Simulation summary

| compound | space group | case | theory | remark | result |
|---|---|---|---|---|---|
| Zn2Cd2SeS3 | Fmm2, No. 42 | - | PW91 | - | hole eff. mass (directional harmonic avg.) 0.297 m₀ |
| PbZnSe2 (lead zinc selenide) | R3m, No. 160 | - | DFT (PBE) | - | hole eff. mass (directional harmonic avg.) 0.396 m₀ |
| AlBN2 | Cm, No. 8 | - | SCAN | doubtful | hole eff. mass (directional harmonic avg.) 0.942 m₀ |
| HfZrCl8 | P2 | - | PBE+D3(BJ) | doubtful | hole eff. mass (directional harmonic avg.) 2.040 m₀ |
| KRbSn2O3 (potassium rubidium tin oxide) | R-3m, No. 166 | - | DFT (PBE) | - | hole eff. mass (directional harmonic avg.) 0.170 m₀ |
| Sb4SSe3Te2 | Cm, No. 8 | - | r2SCAN+rVV10 | - | hole eff. mass (directional harmonic avg.) 0.546 m₀ |
| InGaAlAs3 (indium gallium aluminum arsenide) | Pm, No. 6 | - | r2SCAN+D3(BJ) | - | hole eff. mass (directional harmonic avg.) 0.149 m₀ |
| Al2In2P2AsSb | Pmm2 | - | BLYP | doubtful: the gap is so narrow that the bands may be inverted | hole eff. mass (directional harmonic avg.) 0.069 m₀ |
| SnTiSrBaO6 | I-4, No. 82 | - | DFT (PBEsol) | doubtful | hole eff. mass (directional harmonic avg.) 1.222 m₀ |
| TeSe11 | C2, No. 5 | - | PBE+D3(BJ) | - | hole eff. mass (directional harmonic avg.) 0.200 m₀; VRH shear modulus G 19.17 GPa; Hill Young's modulus EH 47.15 GPa; ω_max(Γ) of the simulation cell 218.3 cm⁻¹; mixing energy relative to Te and Se in the P3121 structure 2.759 meV per atom; νH 0.230 |
| YAl3PN3 | Cm | - | vdW-DF-C09 | - | hole eff. mass (directional harmonic avg.) 0.401 m₀; mixing energy relative to YAl3N4 and YAl3P4 in the Cm structure -50.55 meV per atom |
| ordered GaSe0.5S0.5 | P6_3mc, No. 186 | 2D sheet, 3 monolayers | r2SCAN+D3(BJ) | - | hole eff. mass (directional harmonic avg.) 5.698 m₀ |
| Ga8TeSe3S4 | - | 2D sheet | DFT (PBE) | - | hole eff. mass (directional harmonic avg.) 0.281 m₀ |
| PtS2 (platinum sulfide) | P-3m1, No. 164 | 2D sheet, 4 monolayers | MS2 | - | hole eff. mass (directional harmonic avg.) 4.249 m₀ |
| ScAlN2 | Cm | - | DFT (PBE) | doubtful | hole eff. mass (directional harmonic avg.) 1.476 m₀ |
| NbTa3N4O4 | P1, No. 1 | - | DFT (PBE) | doubtful | hole eff. mass (directional harmonic avg.) 1.267 m₀ |
| ordered GaTe0.5Se0.5 | P6_3mc, No. 186 | 2D sheet, 2 monolayers | SCAN | - | hole eff. mass (directional harmonic avg.) 0.199 m₀ |
| HfZrTi2O8 (hafnium zirconium titanium oxide) | Imm2, No. 44 | - | DFT (PBEsol) | - | hole eff. mass (directional harmonic avg.) 2.148 m₀; ω_max(Γ) of the simulation cell 795.9 cm⁻¹; mixing energy relative to HfTiO4 and ZrTiO4 in the I41md structure 0.418 meV per atom |
| ZrSnGeSiO8 | Imm2 | - | r2SCAN meta-GGA | - | hole eff. mass (directional harmonic avg.) 1.588 m₀ |
| ordered In0.5Ga0.5S | P-3m1, No. 164 | 2D sheet, 1 ML | r2SCAN+rVV10 | - | hole eff. mass (directional harmonic avg.) 3.452 m₀ |
| Li2CaNb2O7 | Cmcm | - | r2SCAN+rVV10 | doubtful | hole eff. mass (directional harmonic avg.) 2.215 m₀ |
| Ta2AsPO10 | C2 | - | DFT (PBE) | doubtful | hole eff. mass (directional harmonic avg.) 3.972 m₀ |
| Cd2Zn2SnGeO8 | Pmm2 | - | DFT-LDA | doubtful | hole eff. mass (directional harmonic avg.) 2.500 m₀ |
| α-ZrNBr | - | 2D sheet, 2 monolayers | PBE+D3(BJ) | - | hole eff. mass (directional harmonic avg.) 0.498 m₀ |
| SnPb3F8 (tin lead fluoride) | Pm-3m, No. 221 | - | DFT (PBEsol) | - | hole eff. mass (directional harmonic avg.) 2.278 m₀; VRH shear modulus G 23.56 GPa; Hill Young's modulus EH 64.21 GPa; ω_max(Γ) of the simulation cell 327.4 cm⁻¹; νH 0.363; polycrystalline longitudinal sound velocity 3.861 km/s |
| SnHf3Si2Ge2O16 | Pmm2, No. 25 | - | vdW-DF-cx | - | hole eff. mass (directional harmonic avg.) 1.640 m₀ |
| Cu2SO4 | Fddd, No. 70 | - | rVV10 | doubtful | hole eff. mass (directional harmonic avg.) 2.344 m₀ |
| TiHfPbCaO6 | Pm, No. 6 | - | mBJ | doubtful | hole eff. mass (directional harmonic avg.) 3.089 m₀ |
| ordered Hf0.5Zr0.5Br4 | P2, No. 3 | - | PBE+D3(BJ) | doubtful | hole eff. mass (directional harmonic avg.) 1.298 m₀ |
| BN | P-6m2, No. 187 | - | DFT (PBEsol) | doubtful | hole eff. mass (directional harmonic avg.) 0.904 m₀ |
| SiS2 | P4_2/nmc, No. 137 | 2D sheet, 1 ML | RPBE+D3 | - | hole eff. mass (directional harmonic avg.) 0.645 m₀ |
| Zn2SiGeP4 | I-4, No. 82 | - | DFT (PBE) | - | hole eff. mass (directional harmonic avg.) 0.251 m₀; VRH shear modulus G 51.67 GPa; Hill Young's modulus EH 128.5 GPa; ω_max(Γ) of the simulation cell 457.6 cm⁻¹; mixing energy relative to ZnGeP2 and ZnSiP2 in the I-42d structure 0.481 meV per atom |